First-principles data

r2SCAN-D4//ωB97X-D3(BJ) gives gaseous MoCl4(OiPr)⁻ (triplet, anion of: tetrachloro(isopropoxo)molybdenum) (remark: the singlet is spin-contaminated, so the true gap is probably about twice this) an electronic energy of the singlet relative to the triplet of 0.38 eV. a mean-field microkinetic model on optB88-vdW//rev-vdW-DF2 (worse than guessing on published processes) gives thermal ALD of Ni2Si on Ni-terminated δ-Ni2Si(100) (axes b < a < c) from Ni(Me-amd)2, then SiH4 (doses: 10 Pa for 2 s then 100 Pa for 10 s, with 5 s purges, Me-amd: N,N'-dimethylacetamidinate) (remark: this model missed its lab check; growth from the precursor alone may be false; the precursor already loosens a ligand as it lands; the model has no sink for the precursor's carbon, so any that stays limits growth; saturation is unsure, as dense layers rebuild the surface; unlimited, CVD-like growth from an endless supply of gas, off the film's composition, with solid C favoured) a net Ni growth per cycle (100 °C) of 500 atoms/nm², a net Si growth per cycle (100 °C) of 1000 atoms/nm², a net Ni growth per cycle (200 °C) of 76000 atoms/nm², a net Si growth per cycle (200 °C) of 150000 atoms/nm², a net Ni growth per cycle (300 °C) of 140000 atoms/nm² and a net Si growth per cycle (300 °C) of 290000 atoms/nm². r2SCAN+rVV10//rev-vdW-DF2 gives the dissociation step *CH₃CC → *CH₃C + *C on the (111) facet of Rh (remark: the same calculation in rev-vdW-DF2 missed its lab check; the slab's lower magnetic state isn't used) an activation barrier from the adsorbed reactant of 0.67 eV. RPBE + transition-state theory with r2SCAN vibrations predicts that tetragonal pentatungsten trisilicide (I4/mcm) (0.2 atomic percent excess silicon) (remark: the same calculation in r2SCAN missed its lab check on diffusion in compounds; leaves out a mechanism that could be faster; a lower path may exist) has a Arrhenius activation energy at 300 °C of the net-transport (not tracer) diffusivity of Si (along c) of 2.22 eV, a log10 of the net-transport (not tracer) diffusivity of Si in cm²/s at 100 °C (along c) of -30.9, a log10 of the net-transport (not tracer) diffusivity of Si in cm²/s at 300 °C (along c) of -20.4 and a log10 of the net-transport (not tracer) diffusivity of Si in cm²/s at 400 °C (along c) of -17.5. optB88-vdW//r2SCAN+rVV10 gives the reaction Si2Cl6 → SiCl3* + SiCl3* on TiN(100) (clean surface) (1.16 nm² surface unit cell) (remark: r2SCAN+rVV10 missed its lab check on barriers) a transition-state energy (relative to the separated reactants) of -2.56 eV. B2GP-PLYP-D3(BJ)//ωB97X-D3(BJ) gives the gas-phase dissociation InF3(C2H4) → InF2(C2H4) + F (remark: not checked against measurements) a bond dissociation energy at 0 K of 4.63 eV. r2SCAN + transition-state theory with r2SCAN vibrations gives the Si vacancy defect on the MnP-type IrSi(010) surface terminated by both Ir and Si atoms (ideal, unreconstructed surface) (remark: this method missed its lab check on pure metals' adatoms; the perfect crystal would probably distort at 0 K; a lower path may exist; this ideal face wouldn't be stable in equilibrium; the crystal distorts easily, so it may depend on the cell; may not be converged with the cell's size) a log10 of the surface mass-transport diffusivity δD in cm³/s at 100 °C (across [100], stoichiometric crystal) of -34.8, a log10 of the surface mass-transport diffusivity δD in cm³/s at 300 °C (across [100], stoichiometric crystal) of -25.6 and a log10 of the surface mass-transport diffusivity δD in cm³/s at 400 °C (across [100], stoichiometric crystal) of -23.1. CCSD(T)//PBE0-D3(BJ) predicts that the gas-phase reaction Ru(EtCp)(dmpd) + NH3 → Ru(dmpd)(NH2) + EtCpH (dmpd: 2,4-dimethylpentadienyl) (remark: not checked against measurements) has a reaction enthalpy at 298 K of 254.8 kJ/mol.